Computed values

| Formula | Space group | System | Method | Remark | Result |
|---|---|---|---|---|---|
| hfac adsorbed on Ru(0001) | - | hfac: hexafluoroacetylacetonate | rev-vdW-DF2 | - | net Bader charge on the adsorbate -1.40 e; work function change on adsorption (one adsorbate per 1.59 nm²) 0.17 eV; highest harmonic wavenumber of the adsorbate 3085 cm-1 |
| SiO₂/Si(001) stack (structure 3) | - | Si atom (bonded to 1 O at 1.64 Å and 3 Si at 2.33 to 2.35 Å; 3.0 Å from the defect's centre; 2.4 Å into the Si from the interface) at a regular Si-Si bond with added H (charge -1; 0.5 Å into the Si from the interface) in a stack | HSE06 ΔSCF | atoms' shifts narrowly missed their lab check; one small model of the interface; the passivant doesn't stay bonded at the defect; the named bond stays whole, and another breaks; the frozen core made Si's shifts 12% too large in test molecules | core-level Si 2p binding-energy shift (relative to the same atom without the defect) -0.33 eV |
| hydrogen-terminated Si(001)-2×1 surface | - | reaction H* + H* → H2(g) (recombinative desorption; both atoms leave one Si atom) with both atoms from the first of two neighbouring top atoms that aren't dimerised (SiH-H and SiH-H), 2.36 nm² cell | RPBE//r2SCAN+rVV10 | not checked against measurements | reaction energy (to the separated products) 1.34 eV; reaction energy (to the adsorbed products, before desorption) 1.76 eV |
| gas-phase reaction Pt(MeCp)(CH3)3 → Pt(CH3)2 + cyclo[C(CH3)CH(CH3)CHCHCH] | - | - | RPBE//PBE0-D3(BJ) | not checked against measurements | reaction enthalpy at 298 K 62.8 kJ/mol |
| substitutional Ir on the Ti site in amorphous TiN | - | mean over sites | RPBE on r2SCAN geometries | not checked against measurements; a learned potential made the glass | substitution energy (against bulk Ir and bulk Ti) 3.25 eV |
| NiSi2 | Fm-3m | free-standing 0.62 nm thick (111) film, 6 atomic layers, both faces Si-terminated and cut 0.78 Å above the next Ni layer, with 8 N atoms/nm² adsorbed in an ordered layer on the top face, 300 K, current along [10-1] | DFT-r2SCAN | not checked against measurements; the adsorbed layer is unstable against desorbing as molecules; for the clean film: a slightly lower magnetic state may exist | ratio to the clean film's ballistic conductance (along the same crystal direction) 0.669 |
| β-Si₃N₄(0001) with 6.0 OH/nm² and 6.0 NH/nm² | - | aniline adsorbed, 1.50 nm² cell | r2SCAN+rVV10 | the slab has a lower form | change in the cell's dipole moment on adsorption (positive if its positive end points outward) 0.13 e Å; zero-point correction to the adsorption energy 0.04 eV; harmonic entropy of adsorption (250 °C, 1 bar) -171 J/(mol K) |
| reaction BOCH(CH2N(CH3)2)(CH3)* → dmap* + B* on Ni(111) | - | dmap: 1-dimethylamino-2-propoxide | optB88-vdW//rev-vdW-DF2 | the same calculation in rev-vdW-DF2 missed its lab check | activation barrier from the adsorbed reactant 2.36 eV |